DFT results

Crystal, Space group, Theory, Remark, Formation energy [eV per atom]
K4Na4SOSe2, I4mm, LDA, doubtful: it includes the strain energy of another functional's geometry, -1.14